Simulation summary

crystal	symmetry	method	bulk modulus [GPa]
MgSiF6 (magnesium silicofluoride)	R-3	r²SCAN	33